Computed values

crystal, functional, remark, Q ∥ [1-210] (incl. any defect formation) [eV], Q ∥ [10-1-2] (incl. any defect formation) [eV], activation energy in the easiest direction minus the bulk value [eV], "minimum Qgb plus segregation energy, relative to lattice diffusion [eV]"
Ge diffusing along the (10-11)[1-210] STGB of hcp Ru, r2SCAN, this method missed its lab check, 3.75, 4.45, -0.70, -1.41